Compound & Space group & System & Method & Remark & Formation energy [eV] \\
\hline
AuNi$_2$Zn & P4/mmm & V$_\text{Ni}^{0}$ center, vs. pure elements, 32 atoms/cell & r²SCAN & doubtful & 0.68 \\
C$_6$Ta$_3$Ti$_2$W & P$\bar{1}$ & Ta$_\text{Ti}^{0}$ center, vs. pure elements, 24 atoms/cell & r²SCAN & - & 0.77 \\